DFT results

Cr2MoN3 (space group P-62m), P-62m ordering, 50% unlike pairs
functional: SevenNet-l3i5 (machine-learned potential)
volume: 8.9 Å³/atom